Computed values

formula & system & method & remark & valence band maximum below the vacuum level [eV] \\
\hline
ordered GaSe$_{0.625}$S$_{0.375}$ & two-dimensional crystal & PBE & doubtful & 5.9 \\